Calculated properties

oxygen vacancy in 1:2:1 amorphous In-Ga-Zn oxide (In:Ga:Zn cation ratio), simulation cell of 171 atoms, sample ID 4 by DFT (r2SCAN) (remark: a learned potential made the glass; not checked against measurements; corrected for the glass's own relaxation) -> minimax barrier for long-range diffusion starting at the lowest-energy site, charge state +2 1.82 eV